Calculated properties

Calculations on As on N's site next to Fe on Ga's site in wurtzite GaN (P63mc) (charge 0, spin 5/2, about C3v symmetry, nucleus: Fe with 3 N at 1.95 Å and 1 As at 2.30 Å, part of the defect and with the most spin) with PBEsol on HSE06 geometries yield a site spin magnetisation (Voronoi-cell integration) of 3.662 electrons.
With r2SCAN on HSE06 geometries, we obtain for C on O's site next to interstitial Cu in alpha-quartz SiO2 (P3221) (charge +2, spin 1/2, about C1 symmetry, nucleus: Cu with 2 O at 1.86 to 1.89 Å and 1 C at 2.11 Å, part of the defect, 2.11 Å from the atom with the most spin) (remark: may be spin-contaminated) a site spin magnetisation (Voronoi-cell integration) of -0.124 electrons.
Calculations on an Au_Al center in AlN (charge +2, spin 1, about C3v symmetry, nucleus: Au with 4 N at 2.07 to 2.10 Å, part of the defect, 2.09 Å from the atom with the most spin) with PBEsol on HSE06 geometries yield a site spin magnetisation (Voronoi-cell integration) of 0.440 electrons.
With PBEsol on HSE06 geometries, we obtain for the (Cl_C–P_Si) defect complex in 4H-SiC (P6₃mc) (4H polytype, charge -1, spin 1/2, on the hexagonal site of C and the quasi-cubic site of Si, about C1 symmetry, nucleus: Si with 4 C at 1.88 to 1.89 Å, 2.68 Å from the atom with the most spin) a site spin magnetisation (Voronoi-cell integration) of 0.053 electrons.